Computed values

According to DFT (PBEsol), Ba₃V₂O₃S₄ (P6₃) has a total magnetic moment per atom of 0.15 μB per atom.

At the r2SCAN+rVV10 level, HfSnVS6 (P312) shows a density of electronic states g(E) within roughly 0.2 eV on either side of the Fermi level of 0.334 states/eV per atom, a spin polarisation near the Fermi level of 95.98 % and a maximum site-projected spin moment of 1.167 μB.